We ran r²SCAN on Zr3N2 (space group R-3m) and found that its width of hyperbolic range is 0.00 eV and its mean interband ε2 from 800 to 2500 nm is 39. We ran r²SCAN on Au3SiBi (space group Imma, orthorhombic) and found that its width of hyperbolic range is 0.00 eV and its mean interband ε2 from 800 to 2500 nm is 34.